Simulation summary

TaCrIrNi in #47; PBEsol; net spin moment: 0.03 μ_B/atom
RuNi3Cu4 in #115; r²SCAN; net spin moment: 0.48 μ_B/atom
Mn2GeCl6 in #12, udud magnetic order; LDA; net spin moment: 0.00 μ_B/atom
MnCoPt2Ni2 in #10; r²SCAN; net spin moment: 1.34 μ_B/atom